DFT results

polar orthorhombic HfO2 (space group Pca2_1), hafnium-site aluminum adjacent to oxygen-site fluorine, charge +1, spin 1/2, on the O site with 3 Hf at a mean 2.10 Å, about C1 symmetry, nucleus: Hf with 7 O at 2.08 to 2.24 Å, 3.6 Å from the atom with the most spin; HSE06 (remark: a lower, rearranged state exists; the electron may be partly the host's own; the isotropic part lacks core polarization); ¹⁷⁷Hf isotropic hyperfine parameter a_iso -9.22 MHz; ¹⁷⁷Hf anisotropic hyperfine parameter b (A∥ = a + 2b) 0.28 MHz